First-principles data

[r2SCAN+rVV10] Fm-3m Ag(110) deposited on Pm-3m YbHg(110), lattice match 2: W_sep = 2.01 J/m^2, minimum atom–atom distance between film and substrate = 2.83 Å, ΔΦ (film relative to the substrate) = 0.738 eV
[r2SCAN+rVV10 with HSE06 band edges] Cmm2 V2MoO8(010) on F-43m InP(111)B: VBM of the film relative to the substrate = -1.80 eV, CBM of the film relative to the substrate = -1.24 eV
[r2SCAN+rVV10] Fm-3m Cu(111) on R-3m Ba3V2O8(0001): minimum atom–atom distance between film and substrate = 3.11 Å, interface dipole potential step ΔV = 1.45 eV
[r2SCAN+rVV10] Im-3m W(110) on P-3m1 ZrTe2(0001): W_sep = 1.48 J/m^2, minimum atom–atom distance between film and substrate = 2.72 Å, ΔΦ (film relative to the substrate) = 0.0346 eV
[r2SCAN+rVV10] P6_3/mmc Ti(10-10) deposited on C2/m In2Ge2O7(110) (remark: this method failed a lab check: work of separation): W_sep = 4.98 J/m^2
[r2SCAN+rVV10] P6_3mc GaN(10-10) deposited on Pmc2_1 AlInN2(010) [wurtzite (10-10)]: W_sep = 3.75 J/m^2, minimum atom–atom distance between film and substrate = 1.96 Å, interface dipole potential step ΔV = 0.524 eV
[r2SCAN+rVV10] Fm-3m Ag(100) on Pnma SrHfO3(010): minimum atom–atom distance between film and substrate = 2.36 Å, interface dipole potential step ΔV = 0.973 eV
[r²SCAN] KBeAs [C2/m]: ρ = 2.79 g/cm^3, energy relative to the most stable decomposition products = -103 meV atom⁻¹, atomization energy per atom = 3.06 eV/atom
[HSE06 + SOC] In0.375Ga0.625N/In0.125Al0.875N, (0001) orientation, at the in-plane lattice constant of Mg0.125Zn0.875O: CBM of the second layer relative to the first layer = 1.54 eV, calculated Eg(first layer) = 1.88 eV, calculated Eg(second layer) = 4.15 eV
[r2SCAN+rVV10] P6_3/mmc Ti(10-11) deposited on P-4m2 AlGaAs2(100) [zincblende (110)] (remark: this method failed a lab check: work of separation): W_sep = 2.73 J/m^2
[r2SCAN+rVV10 with HSE06 band edges] Fm-3m BaF2(110)/Pnma ScAlO3(001) heterointerface: VBM of the film relative to the substrate = -3.42 eV, CBM of the film relative to the substrate = -1.12 eV
[r2SCAN+rVV10] Fm-3m SnTe(100) deposited on Fm-3m MgO(100): W_sep = 0.412 J/m^2, minimum atom–atom distance between film and substrate = 3.10 Å, interface dipole potential step ΔV = 0.395 eV
[r2SCAN+rVV10 with HSE06 band edges] Fm-3m RbBr(100)/Ama2 Sr2SnS4(010) heterointerface: VBM of the film relative to the substrate = -1.11 eV, CBM of the film relative to the substrate = 0.664 eV
[r2SCAN+rVV10 with HSE06 band edges] F-43m ZnS(110)/Fm-3m NdN(100) heterointerface (remark: 4f levels left out): VBM of the film relative to the substrate = -1.34 eV, CBM of the film relative to the substrate = 1.57 eV
[r²SCAN] rocksalt ZnS [Fm-3m]: B0 = 98 GPa [expt.: bulk modulus 85 GPa (high-pressure phase, extrapolated to zero pressure, diamond-anvil powder XRD)]
[r2SCAN+rVV10 with HSE06 band edges] Fm-3m LiBr(100) with a C2/m TaTe2(20-1) overlayer (remark: this method failed a lab check: a barrier's change between two metals on one substrate): n-SBH = 3.85 eV, p-SBH = 2.28 eV
[r2SCAN with hybrid band edges] amorphous Al0.8Hf0.2O1.6 on 4H-SiC (remark: a learned potential made the glass): valence-edge offset (barrier for holes from the semiconductor into the insulator) = 2.72 eV
[r2SCAN+rVV10] P63/mmc LaSeF(10-10) on P4/nmm AcOCl(001): W_sep = 0.716 J/m^2, minimum atom–atom distance between film and substrate = 2.53 Å, interface dipole potential step ΔV = 0.0545 eV
[r2SCAN+rVV10] Fm-3m LaBi(100) deposited on Fm-3m KBr(100), lattice match 2 (remark: this method failed a lab check: work of separation): W_sep = 0.260 J/m^2
[derived from HSE06 and from an estimate of the branch point (r2SCAN+rVV10)] TeO3 [P321]: shifted CNL position E_CNL − EC = 1.320 eV
[HSE06 + SOC] GaN/Al0.875Ga0.125N on Al0.625Ga0.375N(0001): CBM of the second layer relative to the first layer = 1.16 eV, calculated Eg(first layer) = 3.29 eV, calculated Eg(second layer) = 5.13 eV
[r2SCAN+rVV10] Fm-3m MgO(100) on P4/nmm LaOF(001): W_sep = 0.785 J/m^2, minimum atom–atom distance between film and substrate = 2.03 Å, interface dipole potential step ΔV = -0.592 eV
[r2SCAN+rVV10] Fm-3m TiN(100) deposited on P2_1/c ZrO2(110): minimum atom–atom distance between film and substrate = 2.01 Å, interface dipole potential step ΔV = 0.218 eV
[r2SCAN+rVV10] P-3m1 Ta2C(10-10) deposited on P4_12_12 TeO2(101) (remark: this method failed a lab check: work of separation): W_sep = 4.77 J/m^2
[r²SCAN] HfSi/ZnS(110) interface: specific interfacial energy = -0.292 J/m^2
[r2SCAN+rVV10] Fm-3m Ir(110) deposited on Pm-3m Cu3Au(110), lattice match 3: W_sep = 5.18 J/m^2, minimum atom–atom distance between film and substrate = 2.59 Å, ΔΦ (film relative to the substrate) = 0.751 eV
[r2SCAN+rVV10] Fm-3m KF(100) deposited on I-42d CuGaS2(101): W_sep = 0.350 J/m^2, minimum atom–atom distance between film and substrate = 1.87 Å, interface dipole potential step ΔV = -1.58 eV
[r2SCAN+rVV10] Ir(001) on YOF(0001) (rhombohedral oxyfluoride structure): interface spacing = 2.41 Å
[HSE06 + SOC] Al0.8125Ga0.1875N/In0.125Al0.875N, (0001) orientation, at the in-plane lattice constant of GaN (remark: this method failed a lab check: barrier for holes): VBM of the first layer relative to the second layer = 0.0551 eV
[r²SCAN] TaVC [Pnma]: ρ = 10.94 g/cm^3, energy relative to the most stable decomposition products = 45 meV atom⁻¹, atomization energy per atom = 7.34 eV/atom, N(EF) = 0.28 per eV per atom
[r2SCAN+rVV10 with HSE06 band edges] P-3m1 MgO2H2(0001) with a P-62m Pd2Si(0001) overlayer (remark: this method failed a lab check: a barrier's change between two metals on one substrate): n-SBH = 4.40 eV, p-SBH = 2.14 eV
[r2SCAN with HSE06 band edges] HfSi3/Al2O3 (remark: a learned potential made the glass; doubtful): p-SBH = 4.35 eV